DFT results

| compound | space group | method | mean bond length between the Al site and its 6 nearest neighbours [Å] |
|---|---|---|---|
| Ag2AlGaO4 | C2/m | GGA-PBEsol | 1.939 |
| PbGeAl2F10 | C2, monoclinic | GGA-PBEsol | 1.837 |
| InAl3STe5 | Cm, monoclinic | r2SCAN+rVV10 | 2.974 |
| Al4Se3S2 | C2/m | r²SCAN | 2.583 |
| ordered Al2Te0.5Se2.5 | C2, monoclinic | GGA-PBEsol | 2.598 |
| YAlN2 | C2/m, monoclinic | r²SCAN | 2.218 |
| YSc2Al3N6 | Cm, monoclinic | GGA-PBEsol | 2.158 |
| AlHfTi2N4 | P2/m, monoclinic | r²SCAN | 2.072 |